First-principles data

monoclinic hafnium oxide (P2_1/c, monoclinic), hafnium-site aluminum paired with hafnium-site lutetium (Al_Hf–Lu_Hf), charge -1, spin 1/2, about C1 symmetry, nucleus: Hf with 7 O at 2.02 to 2.30 Å, 2.14 Å from the atom with the most spin
functional: r²SCAN on HSE06 geometries
remark: this charge is never the stable one
Voronoi spin population of the atom: -0.015 electrons

4H-silicon carbide, silicon-site vanadium paired with a hydrogen interstitial, 4H polytype, charge 0, spin 1, on the quasi-cubic site of Si, about Cs symmetry, nucleus: Si with 4 C at 1.84 to 1.93 Å, 2.73 Å from the atom with the most spin, mean of 2 alike
functional: PBEsol on HSE06 geometries
Voronoi spin population of the atom: 0.024 electrons

silicon (Si), beryllium interstitial (Be_i), charge +1, spin 1/2, about D3d symmetry, nucleus: Si with 4 Si at 2.35 to 2.36 Å, 5.25 Å from the atom with the most spin, mean of 6 alike
functional: HSE06
Voronoi spin population of the atom: 0.005 electrons
local s-channel spin population (PAW-sphere projection): 0.001 electrons
p contribution to the site's PAW-sphere spin magnetisation: 0.001 electrons

ordered Hf0.5Zr0.5O2 (Pc, monoclinic), hafnium-site titanium paired with a hydrogen interstitial (Ti_Hf–H_i), polar orthorhombic phase, Hf and Zr in alternate (001) planes, charge 0, spin 1/2, about C1 symmetry, nucleus: Ti with 7 O at 2.08 to 2.36 Å and 1 H at 2.30 Å, part of the defect and with the most spin
functional: PBEsol on HSE06 geometries
Voronoi spin population of the atom: 0.826 electrons

monoclinic ZrO2 (P21/c), Ge on Zr's site next to Ge on Zr's site, charge +1, spin 1/2, about Ci symmetry, nucleus: Ge with 5 O at 1.82 to 1.96 Å, part of the defect, 1.85 Å from the atom with the most spin, mean of 2 alike
functional: PBEsol on HSE06 geometries
Voronoi spin population of the atom: -0.007 electrons

tetragonal rutile tin dioxide, tin-site cadmium (Cd_Sn), charge 0, spin 1, about D2h symmetry, nucleus: Sn with 6 O at 2.06 Å, 7.07 Å from the atom with the most spin, mean of 2 alike
functional: DD-PBE0 on HSE06 geometries
Voronoi spin population of the atom: 0.001 electrons